Computed values

Crystal	Symmetry	Case	Functional	Computed lowest direct band-gap energy E_dir [eV]
orthorhombic Ge₄Se₃Te	Cmc2₁	two-dimensional crystal, 1 layer	rev-vdW-DF2	1.009